First-principles data

According to r2SCAN molecular dynamics, a recoil event initiated on the nitrogen sublattice of cubic boron nitride (space group F-43m, #216) (primary knock-on atom with 4 bonds to B, initial velocity along [-0.08 -1 -0.75], 33° from head-on with a bonded neighbor, aimed 0.4 Å wide of the N atom 2.5 Å ahead, 184-atom system at 0 K) has a maximum displacement of the primary knock-on atom after a recoil of 35.7 eV of 2.86 Å.